## Nb at the Mo(110)/β-Si3N4(0001) coincidence interface, Γ = 1/1.05 atoms/nm², 15:2 interface supercell, twisted by 19.5°, Si3N4 lattice strained 3.6% and 1.5%
r2SCAN results
remark: not checked against measurements; an idealized interface, with no sites tried inside the Si3N4; the fracture surfaces are metastable; the parted face has a broken bond, near which the guest sits; includes a transfer of charge that parted faces wouldn't have
free-surface segregation energy from a substitutional site in bulk Mo (negative if bound) (solute on the Si3N4 fracture surface): -1.46 eV

## Cr at the [-111] Σ13 (431) symmetric tilt grain boundary in bcc Mo, 1 solute atom per 1.01 nm²
r2SCAN results
remark: not checked against measurements
free-surface segregation energy from a substitutional site in bulk Mo (negative if bound) (solute at its most stable site on either fracture surface): -0.57 eV